Computed values

Crystal  System  Theory  Remark  Segregation energy ΔE_seg from a bulk Cu substitutional site (negative if bound) [eV]
Co at the Σ9 (111)/(-1-15)[1-10] asymmetric tilt grain boundary in fcc Cu  substituting for Cu 3.4 Å from the boundary plane, one solute atom per 1.00 nm²  r²SCAN  this method missed its lab check  -0.01